Calculated properties

ZrO2 (Pbcn) by r2SCAN+U → calculated density 5.48 g/cm3 [experiment: ZrO2 (phase not stated): density = 6.1 g/cm³ (structural zirconia ceramic)]
In2SbTe2 (No. 8) by r2SCAN+rVV10 → calculated density 5.51 g/cm3, signed distance to the hull of all other phases (positive above) 68 meV per atom, cohesive energy per atom 2.90 eV atom⁻¹
AsPt4S3 (No. 111) by r2SCAN → calculated density 10.24 g/cm3, signed distance to the hull of all other phases (positive above) 145 meV per atom, cohesive energy per atom 4.68 eV atom⁻¹, DOS(E_F) 0.78 per eV per atom
indium molybdenum oxide InMoO3 (No. 12) by r2SCAN+rVV10 → calculated density 5.42 g/cm3, signed distance to the hull of all other phases (positive above) 94 meV per atom, cohesive energy per atom 5.28 eV atom⁻¹